bare RuAl(110), surface Ru atom (bonded to H, 6 Al and 4 Ru; level with the adsorbate-free surface's top heavy atom) beside intact adsorbed Ru(EtCp)2, coverage 1.00 per nm² | r2SCAN ΔSCF on r2SCAN+rVV10 geometries (remark: its lab check passed, but had no case like this; partly dissociated, with a bond stretched by over 18%; its calibration, in a metal, may not carry over; at best metastable, as a reacted form is lower) | binding energy Eb of the ruthenium 3d5/2 level with respect to the Fermi energy after calibration to one experimental line 278.61 eV
bare Ru(0001), surface Ru atom (bonded to 9 Ru, and to O of the adsorbate; level with the adsorbate-free surface's top heavy atom) beside intact adsorbed butanal, coverage 0.99 per nm² | PBEsol ΔSCF on r2SCAN+rVV10 geometries (remark: its lab check passed, but had no case like this) | binding energy Eb of the ruthenium 3d5/2 level with respect to the Fermi energy after calibration to one experimental line 279.85 eV | Ru 3d5/2 binding energy shift relative to the substrate peak -0.14 eV
bare Si(100), with buckled dimers (p(2×2)), Ru atom (bonded to 9 C, and to Si of the surface) of intact adsorbed RuCp2, coverage 0.85 per nm² | HSE06 ΔSCF on r2SCAN+rVV10 geometries (remark: its lab check passed, but had no case like this; partly dissociated, with a bond stretched by over 18%; its calibration, in a metal, may not carry over; less sure for a transition metal in a compound) | Ru 3d5/2 XPS binding energy referred to the vacuum level of the surface before adsorption and calibrated to a single measured peak 285.76 eV
gaseous ruthenium tetroxide (RuO4), Ru atom (bonded to 4 O), isolated molecule | HSE06 ΔSCF on r2SCAN+rVV10 geometries (remark: its lab check passed, but lacked some of these elements; its calibration, in a metal, may not carry over; functionals disagree widely; less sure for a transition metal in a compound) | ruthenium 3d5/2 ionisation energy referred to the vacuum level and calibrated against one measured line 296.21 eV
bare Pt(111) surface, Ru atom (in C9H9O3Ru; bonded to 7 C, and to Pt of the surface) of the adsorbed product of the step Ru(dmbd)(CO)3 → C9H9O3Ru* + H* (Ru(dmbd)(CO)3 dissociates at a C-H bond of one of the diene's methyls; dmbd = 2,3-dimethylbutadiene), coverage 0.94 per nm² | PBEsol ΔSCF on r2SCAN+rVV10 geometries (remark: its lab check passed, but had no case like this; the program warned about the relaxation's electronic state; its calibration, in a metal, may not carry over; the product may have lower forms; less sure for a transition metal in a compound) | binding energy Eb of the ruthenium 3d5/2 level with respect to the Fermi energy after calibration to one experimental line 280.43 eV
pristine surface of amorphous InGaZnO4, Ru atom (bonded to 10 C, and to Zn of the surface) of intact adsorbed Ru(EtCp)2, coverage 0.86 per nm² | HSE06 ΔSCF on r2SCAN+rVV10 geometries (remark: its lab check passed, but had no case like this; one small patch, and a learned potential made the glass; its calibration, in a metal, may not carry over; a bond of the surface opens; less sure for a transition metal in a compound) | Ru 3d5/2 XPS binding energy referred to the vacuum level of the surface before adsorption and calibrated to a single measured peak 287.23 eV